According to r²SCAN+D4, SCl4 (space group P21/m) has a net magnetization of 0.00 μ_B/atom. According to r2SCAN, Al(OH)F₂ (space group C2/c) has a net magnetization of 0.00 μ_B/atom. According to PBE, CrTiVO6 (space group P42nm) has a net magnetization of 0.33 μ_B/atom. At the r²SCAN+U level, CsFeF₆ (space group R3̄) (remark: the magnetic order is undecided) shows a net magnetization of 0.00 μ_B/atom. According to r2SCAN, KIr₄B₄ (space group P4₂/n) has a net magnetization of 0.00 μ_B/atom. According to r2SCAN, Rb₂KTaSe₄ (space group I4̄2m) has a net magnetization of 0.00 μ_B/atom. At the r2SCAN level, Fe(OH)₂F (space group C2) shows a net magnetization of 0.00 μ_B/atom. According to r2SCAN, Mg₄MnO₅ (space group I4/m) has a net magnetization of 0.00 μ_B/atom.